Computed values

PbTiTeO6 (P312) / MGGAC / mean electron effective mass: 0.85 m_e
Al3BAs3Sb (P3m1) / MACE-MPA-0 (machine-learned potential) / lowest optical phonon at the zone centre (negative if imaginary): 52.00 cm⁻¹
NbAu2 (I4/mmm) / vdW-DF3-opt1 (remark: without LO-TO splitting) / highest zone-center phonon frequency: 190 cm-1
Nb3Te (Pm-3n) / HSEsol+SOC / density of states within about 0.2 eV of the Fermi level: 0.483 states/eV per atom
PtCl3I (C2/m), -2.4% (001) biaxial strain / PET-MAD-S 1.6+D3(BJ) (machine-learned potential) (remark: doubtful) / energy relative to the unstrained cell: 5.011 meV/atom / mean in-plane stress, positive in tension: -1.302 GPa
GeP2 (Pa-3), external pressure of 4 GPa / DFT (r2SCAN) / volume: 17.0 Å³/atom
Sc6O (P-31m), [0001] axis strained uniaxially by -3% / r2SCAN-L / volume: 20.4 Å³/atom
ordered Sn0.2Ge0.8Se0.8Te0.2 (R3m), -0.75% (0001) biaxial strain / DFT (PBEsol) / volume: 23.4 Å³/atom